* (2×2)-O_hcp/Ru(0001) at θ_O = 0.25, Br atom (bonded to 3 Ru of the surface; one of 2 alike) of reacted SiBr4 (split into Br2Si (on O and Ru) and 2 × Br (on Ru)), adsorption density 0.99 nm⁻²: r²SCAN on r²SCAN+rVV10 geometries (remark: other products may be lower) Bader charge of Br (ground state) -0.27 e, Bader charge of Br (with the core hole, counting its charge) 0.09 e, adsorbate's gain of Bader electrons with the core hole (which overstates the charge transfer) 0.71, range of the initial-state Br 3d5/2 shifts over the like atoms (highest less lowest) 0.14 eV
* clean GaP(110), reaction AsH3(g) → AsH2* + H* (dissociative adsorption; AsH2 goes to the Ga atom and H to the P atom) at two bonded surface atoms (bare Ga and bare P), 1.25 nm² cell: RPBE//r²SCAN+rVV10 (remark: r2SCAN+rVV10 missed its lab check on barriers) activation barrier (from the adsorbed state) 1.05 eV, transition-state energy (relative to the separated reactants) 0.96 eV, reverse barrier 1.35 eV
* tetragonal Hf0.5Zr0.5O2:Ti (P42/nmc, Ti at 3.12% of cations), zero external stress, random alloy modelled by one Zr16Hf15TiO64 SQS: r²SCAN (remark: the same calculation in r2SCAN+rVV10 missed its lab check) energy relative to the polar Pca21 phase 47.8 meV per formula unit
* aqueous HF + Si(OH)3(OB(OH)2) reaction that gives BF(OH)2 + Si(OH)4, 1 molar in pure water, molecules treated as undissociated, explicit solvent omitted: r²SCAN-D4/SMD//B3LYP-D4 (remark: ωB97M-V favors borates' fluorination far too much, to judge by measurements; the continuum hydrates HF too weakly) Gibbs energy of reaction at 25 °C -27.4 kJ/mol
* the gas-phase reaction MoF2(OH)3 → MoF(OH)3 + F: PBE0-D3(BJ) bond dissociation enthalpy at 298 K 425.7 kJ/mol, reaction entropy at 298 K and 1 bar 144 J/(mol K)
* pristine C54-TiSi2(001), tetrakis(tert-butoxo)hafnium adsorbed, supercell area of 1.57 nm²: transition-state theory on rev-vdW-DF2//r²SCAN+rVV10 (remark: not checked against measurements; the slab has a lower form) Arrhenius activation energy of molecular desorption (250 °C) 3.15 eV, log10 of the rate constant of molecular desorption in s⁻¹ (150 °C) -13.0, log10 of the rate constant of molecular desorption in s⁻¹ (250 °C) -5.8, log10 of the rate constant of molecular desorption in s⁻¹ (350 °C) -1.0, log10 of the rate constant of molecular desorption in s⁻¹ (450 °C) 2.5
* glassy Ga2O3, O atom (neighbours Ga at 1.91 Å (which has 4 O), Ga at 1.94 Å (5 O), Ga at 1.96 Å (4 O); 2.39 Å from the defect) at an O vacancy (charge +1; the missing O was bonded to 2 Ga; nearest metals Ga at 1.7 Å, Ga at 1.9 Å, Ga at 3.0 Å, Ga at 3.5 Å and Ga at 3.6 Å): r²SCAN (remark: a learned potential made the glass; this form is never the stable one in HSE06) net s spin on the atom (in its PAW sphere) 0.004 electrons, net p spin on the atom (in its PAW sphere) 0.067 electrons
* surface reaction Al(N(CH3)2)Cl(ads) → Al(N(CH3)2)(ads) + Cl(ads) on Al3Sc(111) with Al/Sc termination: harmonic transition-state theory on optB88-vdW//rev-vdW-DF2 (remark: the same calculation in rev-vdW-DF2 missed its lab check on barriers) log10 of the forward rate constant in s⁻¹ (200 °C) 8.8, log10 of the forward rate constant in s⁻¹ (300 °C) 9.7, log10 of the forward rate constant in s⁻¹ (400 °C) 10.3, log10 of the backward rate constant in s⁻¹ (300 °C, per site at unit coverages) 11.2
* crystalline silicon (Fd-3m) with 7.7×10²⁰ cm⁻³ of antimony impurities occupying 1.56% of the lattice sites, neutral dopants on a regular lattice, r2SCAN cell of the dopant-free crystal, SOC off: r²SCAN (remark: not checked against measurements) number of free electrons per dopant 1
* wz-Al0.67Sc0.33N with a cation-site Ga concentration of 8.33%, (0001) film, εxx = εyy = -3%, single SQS cell (Al28Sc16Ga4N48): DFT-LDA (remark: not checked against measurements) static permittivity perpendicular to c (at fixed strain) 9.74, static permittivity along c (at fixed strain) 11.74
* gas-phase ligand exchange Ru(EtCp)2 + AlH3 → RuH(EtCp) + AlH2(EtCp): PBE0-D3(BJ)//ωB97X-D3(BJ) (remark: not checked against measurements) reaction enthalpy at 298 K 271.4 kJ/mol
* an isolated pair of neutral P and Xe atoms, lowest electronic state found, relative to the separate atoms: scalar-relativistic PBE0 (remark: not checked against measurements) interaction energy (0.6 Å apart) 886.6 eV, interaction energy (0.7 Å apart) 539.3 eV, interaction energy (0.8 Å apart) 340.6 eV, interaction energy (0.9 Å apart) 226.7 eV, interaction energy (1 Å apart) 156.7 eV, interaction energy (1.1 Å apart) 109.6 eV
* gas-phase dissociation InH(OiPr)⁺ → In(OiPr) + H⁺: ωB97M-V//ωB97X-D3(BJ) (remark: not checked against measurements) dissociation energy at 0 K 7.66 eV
* amorphous In-Ga-Zn oxide (In:Ga:Zn = 5:1:6), O atom (of a hydroxyl; neighbours In at 2.10 Å (which has 4 O), In at 2.26 Å (6 O); H at 0.979 Å; 0.98 Å from the defect) at interstitial H (charge +1; as a hydroxyl; nearest metals Zn at 2.5 Å, Zn at 2.6 Å, In at 2.6 Å, In at 2.6 Å and In at 2.8 Å): r²SCAN with half a core hole (remark: such values missed their lab check; a learned potential made the glass) shift of the onset of the O K-edge absorption (relative to the same atom without the defect) 1.81 eV, shift of the centroid of the O K-edge absorption (relative to the same atom without the defect) 1.23 eV
* monoclinic HfO2 [P21/c], interstitial N next to interstitial N, charge 0, C1 symmetry, atom: the other of the defect's two N, with 1 N and 4 Hf as neighbours: r²SCAN single-atom (Einstein) wavenumber (stiffest axis, with all other atoms held) 1506 cm-1, single-atom (Einstein) wavenumber (middle axis, with all other atoms held) 469 cm-1, single-atom (Einstein) wavenumber (softest axis, with all other atoms held) 310 cm-1
* WSi2 [I4/mmm], free-standing 2.27 nm thick (110) film, 10 atomic layers, 300 K, current along [1-1-1]: r²SCAN (remark: not checked against measurements) ballistic conductance per width 7.66 G₀/nm, ballistic conductance per cross-sectional area 0.261 ×10¹⁵ S/m², ratio to the bulk's ballistic conductance per area 1.71, ratio to the bulk's conductivity (at the same constant relaxation time) 0.882
* SiI2OCH3(a) → CH3O(a) + SiI2(a) at the Si-terminated TaSi2(10-12) surface: rev-vdW-DF2 (remark: this method missed its lab check) activation barrier from the adsorbed reactant 0.28 eV
* gas-phase reaction TeHMe → Te + CH4: PBE0-D3(BJ) magnitude of the transition state's imaginary frequency 1042 cm-1, Te-H distance in the transition state (breaking bond) 1.729 Å, Te-C distance in the transition state (breaking bond) 2.385 Å, C-H distance in the transition state (forming bond) 1.429 Å
* monoclinic ZrO2 [P21/c], Zr-site Fe (Fe(Zr)), charge -1, spin 5/2, about C1 symmetry, nucleus: O with 3 Zr at 2.13 to 2.24 Å and 1 Fe at 2.17 Å, 2.17 Å from the atom with the most spin: HSE isotropic ¹⁷O hyperfine coupling a -7.99 MHz, axial ¹⁷O hyperfine coupling b (A∥ = a + 2b) -2.56 MHz, quadrupole coupling eQVzz/h of ¹⁷O -0.96 MHz, field-gradient asymmetry η 0.32, net spin on the atom (in its Voronoi cell) 0.076 electrons, net s spin on the atom (in its PAW sphere) 0.005 electrons
* the gas-phase dissociative electron attachment e⁻ + ScCl → Sc + Cl⁻: r²SCAN-D4//ωB97X-D3(BJ) (remark: not checked against measurements; a ground state's spin is unsure) thermochemical threshold energy at 0 K 1.38 eV
* OH-terminated amorphous SiO2 (4.1 OH nm⁻²), reaction O-H* + RuO4 → O-RuO3(OH)* at a full inhibitor layer of butyltrihydroxysilane (bound by Si(nBu)(OH)3 + H* → SiC4H11O2* + H2O; 2.8 per nm²), supercell area of 1.45 nm²: r²SCAN+rVV10 (remark: one patch of a glass that a learned potential made; the slab has a lower form) Bader charge of the reacting H atom at the transition state 0.65 e, Bader charge of the reacting Ru atom at the transition state 2.43 e
* wz-AlN with a cation-site Sc concentration of 8.33%, (0001) film, εxx = εyy = +1%, single SQS cell (Al44Sc4N48): DFT-LDA (remark: not checked against measurements) lattice constant a 3.157 Å, lattice constant c 4.911 Å
* bare, unpassivated NiSi(010) (space group No. 62, Pnma setting, b shortest), Si atom (bonded to 2 H and N, and to 2 Ni and Si of the surface) of intact adsorbed SiH3(NiPr2), adsorption density 0.89 nm⁻²: r²SCAN on r²SCAN+rVV10 geometries (remark: the thin slab distorts; the surface is metastable, as it has a lower form) Bader charge of Si (ground state) 2.27 e, Bader charge of Si (with the core hole, counting its charge) 1.20 e, adsorbate's gain of Bader electrons with the core hole (which overstates the charge transfer) 1.28
* In-Ga-Zn oxide (amorphous, 1:3:2 metal atomic ratio), O atom (bonded to 2 In and 1 Ga; 3.94 Å from the defect) at an O vacancy (charge +2; the missing O was bonded to 1 In and 2 Ga; nearest metals Ga at 2.2 Å, In at 2.6 Å, Ga at 3.0 Å, Zn at 3.4 Å and In at 3.5 Å): r²SCAN (remark: such values missed their lab check; a learned potential made the glass; includes a lasting rearrangement of the glass) quadrupole coupling C_Q of ¹⁷O 5.61 MHz, field-gradient asymmetry η 0.36
* zinc-blende GaAs, Ga-site Si complexed with a Ga monovacancy (Si(Ga)–V(Ga)), charge -2, atom: As with 1 Si at 2.36 Å and 2 Ga at 2.46 Å, 2.3 Å from the defect: r²SCAN Bader charge of As (ground state) -0.58 e, change in the Bader charge of As (from the perfect crystal) 0.09 e
* H-terminated Si(100)-(2×1), one H per surface dimer atom, reaction [C4H9O3P]H* + Ru(EtCp)2 → [C4H9O3P]Ru(EtCp)* + EtCpH (Ru(EtCp)2 = bis(ethylcyclopentadienyl)ruthenium) at a full inhibitor layer of butylphosphonic acid (bound by BuPO3H2 + H* → PC4H10O3* + H2; 5.1 per nm²), 1.18 nm² periodic slab, gas held at 10 Pa: transition-state theory on optB88-vdW//r²SCAN+rVV10 (remark: not checked against measurements; from a constrained structure, not a true saddle; the final products' energy is unknown; with estimated vibrations) log10 of the net rate per site in s⁻¹, ignoring competing reactions (150 °C) -73.3, log10 of the net rate per site in s⁻¹, ignoring competing reactions (250 °C) -60.0, log10 of the net rate per site in s⁻¹, ignoring competing reactions (350 °C) -50.8
* Ti(C2H5)I3* → TiI3* + C2H5* reaction on aluminum-terminated γ-TiAl(110): optB88-vdW//rev-vdW-DF2 (remark: the same calculation in rev-vdW-DF2 missed its lab check) activation barrier from the adsorbed reactant 0.46 eV
* calcium fluoride (CaF2) [Fm-3m], slip by 1/2[110] on (001), d = 1.36 Å between the atomic planes on either side of the cut: PBEsol on r²SCAN geometries (remark: not checked against measurements) unstable stacking fault energy (relaxed only along the normal) 1114 mJ/m²
* the reaction Pt(CH2CHCH2)* + H* → Pt* + CH3CHCH2* on Si-terminated PtSi(011) (axes b < a < c): optB88-vdW//rev-vdW-DF2 (remark: this method puts whole depositions too far uphill) reaction energy (each species adsorbed separately) 0.33 eV
* α-AlF3(01-12) at its fivefold site, reaction Al(CH3)* + F* + Al(CH3)3(g) → Al(CH3)2* + AlF(CH3)2(g) at a top Al atom (originally bonded to 5 F), 1.92 nm² cell: HSE06-D3(BJ)//r²SCAN+rVV10 (remark: not checked against measurements; a state may be metastable) reaction energy of the ligand's uptake 0.97 eV
* a shorted capacitor of wurtzite Al0.67Sc0.33N (0001) between Ti-ended TiN(111) electrodes, 8 cation planes thick, ordered alloy with zigzag chains of the rarer cation, rock-salt TiN strained to fit the film, abrupt single-domain model, with 2/3 N added for each outermost cation at its top interface, polarized toward the top interface: r²SCAN+rVV10 (remark: not checked against measurements; the electrode is strained by up to 5.6%) out-of-plane electric field in the film (negative if it opposes the polarization) 6.5 MV/cm
* Au_4 cluster supported on a MoS2 monolayer, most stable configuration found, no reaction with the surface: HSE06+D3(BJ)//r²SCAN+rVV10 (remark: the same calculation in r2SCAN+rVV10 missed its lab check) binding energy per atom against isolated adatoms (positive if bound) 1.20 eV, binding energy per atom against free atoms (positive if bound) 2.14 eV, energy to split into adsorbed clusters of 2 and 2 atoms 1.13 eV